First-principles data

- SnGeO₄ (space group No. 65), +2.4% biaxial strain in the (100) plane, other dimensions held: rigid-ion Morse (force field) energy relative to the unstrained cell 20.31 meV/atom, mean in-plane stress, positive in tension 11.99 GPa